DFT results

When BaSrS6 (C2) (1 + 1 superlattice) is calculated with r2SCAN meta-GGA, the theoretical E_gap is 1.42 eV.